Calculated properties

At the a collision-limit estimate on PBE0-D3(BJ) with Lindemann falloff level, the gas-phase reaction CH3CH(CH3)NCHCH3 → CH3CHNCHCH3 + CH3 (remark: not checked against measurements) shows an upper-limit log10 k (k in s⁻¹) at 300 °C with 100 Pa of N$_2$ as bath gas of -8.3.

According to a collision-limit estimate on PBE0-D3(BJ) with Lindemann falloff, the gas-phase reaction Al(CH3CH(CH2)CH3)2(CH2CHCH2) → Al(CH3CH(CH2)CH3)(CH2CHCH2)(CH3CHCH2) + CH3 (remark: not checked against measurements) has an upper-limit log10 k (k in s⁻¹) at 300 °C with 100 Pa of N$_2$ as bath gas of -9.0.